First-principles data

Task: estimate the DFT-r2SCAN result for Zn₂Hf₈C₃N₃ [P3̄m1].
Answer: optical absorption per unit volume of a small spherical particle in water between 400 and 700 nm 20 μm²/μm³ and optical absorption per unit volume of a small spherical particle in water between 700 and 1350 nm 5.6 μm²/μm³

Task: estimate the DFT-r2SCAN result for ordered Zr₀.₅Ti₀.₅N [P4/mmm].
Answer: optical absorption per unit volume of a small spherical particle in water between 400 and 700 nm 49 μm²/μm³ and optical absorption per unit volume of a small spherical particle in water between 700 and 1350 nm 1.7 μm²/μm³

Task: estimate the DFT-r2SCAN result for AuPtLa₂ [Pmc2₁].
Answer: optical absorption per unit volume of a small spherical particle in water between 400 and 700 nm 21 μm²/μm³ and optical absorption per unit volume of a small spherical particle in water between 700 and 1350 nm 6.3 μm²/μm³

Q: What does DFT-r2SCAN give for Al₃Hf₄ [P6/mmm]?
A: The optical absorption per unit volume of a small spherical particle in water between 400 and 700 nm is 14 μm²/μm³ and the optical absorption per unit volume of a small spherical particle in water between 700 and 1350 nm is 3.8 μm²/μm³.

Task: estimate the DFT-r2SCAN result for Sn₃MgSc₂ [C2/c].
Answer: optical absorption per unit volume of a small spherical particle in water between 400 and 700 nm 11 μm²/μm³ and optical absorption per unit volume of a small spherical particle in water between 700 and 1350 nm 3.9 μm²/μm³

Task: estimate the DFT-r2SCAN result for CaNi4Ge2 [P42/mnm].
Answer: optical absorption per unit volume of a small spherical particle in water between 400 and 700 nm 22 μm²/μm³ and optical absorption per unit volume of a small spherical particle in water between 700 and 1350 nm 4.4 μm²/μm³

Q: What does DFT-r2SCAN give for ZnRuBaP [P4/nmm]?
A: The optical absorption per unit volume of a small spherical particle in water between 400 and 700 nm is 22 μm²/μm³ and the optical absorption per unit volume of a small spherical particle in water between 700 and 1350 nm is 7.0 μm²/μm³.

Q: What does DFT-r2SCAN give for In₂Pd₃RhLa₂ [P3m1]?
A: The optical absorption per unit volume of a small spherical particle in water between 400 and 700 nm is 23 μm²/μm³ and the optical absorption per unit volume of a small spherical particle in water between 700 and 1350 nm is 6.3 μm²/μm³.